At the HSE06 hybrid DFT level, N-site C (C_N) in h-BN (P63/mmc) (with the pure elements as reservoirs) (remark: not checked against measurements) shows a formation energy for E_F in the middle of the band gap of 4.09 eV, a preferred defect charge q with the electron chemical potential at mid-gap of -1 e, a defect formation energy ΔH_D,q (q = +1, E_F = E_V) of 4.26 eV, a defect formation energy ΔH_D,q (q = 0, E_F = E_V) of 4.37 eV and a defect formation energy ΔH_D,q (q = -1, E_F = E_V) of 6.85 eV.
According to HSE06 on r²SCAN geometries, an O atom (bonded to 2 In, 1 Ga and 1 Zn; 3.94 Å from the defect) at interstitial H (charge -1; as a hydroxyl; nearest metals Zn at 2.4 Å, Zn at 2.4 Å, Ga at 3.1 Å, In at 3.4 Å and Ga at 3.4 Å) in amorphous phase of In-Ga-Zn-O with 1:1:4 cation stoichiometry (remark: such values missed their lab check; a learned potential made the glass; metals trap two of the electrons, and in HSE06 such forms are almost never as stable as charge +1; the sign means little, as η is near 1) has an oxygen-17 quadrupolar coupling C_Q of 2.68 MHz.
According to transition-state theory on rev-vdW-DF2//r²SCAN+rVV10, Si2H6 adsorbed on bare Si(100), with buckled dimers (p(2×2)) (1.18 nm² cell, gas at 10 Pa) (remark: this method missed its lab check on desorption) has a base-10 logarithm of the equilibrium fractional coverage of the intact adsorbate at 250 °C, without reactions of -6.4.
At the PBE0-D3(BJ)/SMD//B3LYP-D4 with no outer waters level, the aqueous conversion of [Fe(CH3N5)2(OH)2(H2O)2]⁺ (distorted octahedral, sextet, ligand bound by 2 ring N, protonated at ring N ×2) to [Fe(CH2N5)(CH3N5)(OH)(H2O)3]⁺ (octahedral, sextet, ligand bound by 2 ring N, protonated at ring N) (balanced by liquid water; ligand, in any protonation state: 5-aminotetrazolate) (remark: not checked against measurements) shows a Gibbs energy change under standard-state conditions at 25 °C of -0.7 kJ/mol.
At the LDA on rescaled PBEsol geometries level, the (701) face of cubic Ir (Fm-3m) (unreconstructed, vicinal to (100)) (remark: not checked against measurements) shows a surface energy σ of 3.6 J m⁻².
At the r²SCAN+rVV10 level, Ca/Zr co-substituted wurtzite AlN with cation-site fractions of 8.33% Ca and 8.33% Zr ((0001) film at -2% biaxial strain, one quasi-random Al40Ca4Zr4N48 cell) shows a mass per unit volume of 3.593 g cm⁻³, an effective polar-mode frequency perpendicular to the c-axis of 632 cm^-1 and an effective polar-mode frequency along the c-axis of 561 cm^-1.
According to HSE06 (partly with r²SCAN force constants) + T-matrix and Boltzmann transport, O-site H (H_O) in rhombohedral ZnInGaO4 (R3m) (ordered model, (1 Ga + 3 Zn)-coordinated O site, charge +1, no free-carrier scattering, 1e20 defects/cm³, 300 K, relaxation-time approximation) (remark: the same calculation in r2SCAN missed its lab check on dopants that give free carriers; the defect's scattering is probably a little low; the real, disordered material conducts heat much less well) has an upper cutoff frequency for 50% of the cumulative phonon thermal conductivity of 1.5 THz and a MFP below which phonons contribute 50% of the lattice thermal conductivity of 250 nm.
According to one-shot HSE06 on r²SCAN+rVV10 orbitals and geometries, a free-standing (110)-oriented film of polar orthorhombic HfO2 (Pmn21, 5 cation layers thick) (indexed on a 3.4 × 5.1 × 3.8 Å cell, with 1 HF taken up on each face per 47 Å² cell) (remark: not checked against measurements; sensitive to the arrangement of H) has an ionisation energy minus that of the adsorbate-free film (taken from the bulk valence band edge, mean of both sides) of 0.50 eV.